Simulation summary

WC predicts that ordered Ge0.5Si0.5O2 in I-4, tetragonal (-1% biaxial strain in the (001) plane) has a volume of 14 A^3/atom. r2SCAN gives ordered Mo0.5W0.5Ge in P21, monoclinic a calculated band gap Eg of 0.0 eV. LDA predicts that HgCl (mercury monochloride) in I4/mmm, tetragonal has a wavenumber of the lowest-lying optical phonon at the Brillouin zone centre (negative if imaginary) of 39.99 1/cm. PBE+D3(BJ) gives AlB3N4 in Pmm2, orthorhombic a volume of 10 A^3/atom. MACE-MPA-0+D3(BJ) (machine-learned potential) gives BiPb2ScO6 in Imm2, orthorhombic a wavenumber of the lowest-lying optical phonon at the Brillouin zone centre (negative if imaginary) of -107.9 1/cm. r2SCAN predicts that Fe6PtAu in P4/mmm (remark: doubtful: it includes the strain energy of another functional's geometry) has an E_form of 0.0 eV per atom. PBE+D3(BJ) gives ordered W0.5Mo0.5SSe in Cm, monoclinic (-1% biaxial strain in the (100) plane) an energy relative to the unstrained structure of 3.269 meV atom⁻¹ and an average in-plane stress (tensile positive) of -2.668 GPa. PBEsol predicts that Cu3Pt3Co in Imm2, orthorhombic (+1.5% biaxial strain in the (001) plane) has a volume of 13 A^3/atom. Stillinger-Weber (force field) predicts that ZnHg2S3 in I-4m2, tetragonal has an elastic modulus C44 of 20.33 GPa, a ν_VRH of 0.367, a longitudinal sound speed in the polycrystalline material of 3.927 km s⁻¹, a S-wave velocity of the polycrystalline material of 1.797 km s⁻¹ and a ΘD (elastic) of 211.4 K. r2SCAN gives Mn3InC in Pm-3m (spins alternating (111) planes) a net magnetic moment μ of 0.0 μB per atom. PBE gives MgZn5S6 in Cm (at 6 GPa) a cell length a of 14.01 Å, a lattice parameter b of 3.776 Å, a lattice constant c of 9.015 Å, a ρ_calc of 3.930 g/cm^3, a mean distance to the closest neighbouring atom of 2.305 Å and a shortest bond length from Mg to its first coordination sphere of 2.363 Å. LAK predicts that SnHg2NiLi4 in R3m, rhombohedral (+1.6% uniaxial strain along [0001], other dimensions held) has an average DOS within approximately ±0.2 eV of the Fermi level of 0.322 states/eV per atom.